Calculated properties

Task: estimate the r2SCAN+rVV10 result for a (0001) slab of Sr2Ga2Ge2O (P63/mmc).
Answer: specific surface energy 0.66 J m⁻²

Task: estimate the HSE result for Ca2LaPI4 (P3m1).
Answer: calculated VBM–CBM gap 2.74 eV

Q: What does r2SCAN+rVV10 give for a (0 0 1) slab of Hg2Cd2TeSe3 (C2)?
A: The specific surface energy is 0.36 J m⁻².

Task: estimate the RPBE result for a (1 1 2) slab of PtZn3 (I4/mmm) (slab: large) (remark: relaxed again to a volume 8% larger than its try's).
Answer: DFT (RPBE) adsorption energy for O* 0.31 eV, adsorption energy of CO calculated with the RPBE functional -0.76 eV and RPBE-calculated ΔE_ads(O) − ΔE_ads(CO) 1.06 eV

Q: What does r²SCAN give for CdAl3Sb3Se (R3m)?
A: The calculated VBM–CBM gap is 0.46 eV.

Task: estimate the r2SCAN+U result for Sr7Cu16ZnO24 (Pm).
Answer: magnetic moment 0.00 μB per atom

Q: What does r2SCAN+D4 give for lithium zirconium nitride (Li2ZrN2) (P-3m1)?
A: The calculated VBM–CBM gap is 2.13 eV.

Q: What does r²SCAN give for a (1 1 0) slab of Ca4Rh3H12 (Im-3m) (alternate slab termination)?
A: The specific surface energy is 0.89 J m⁻².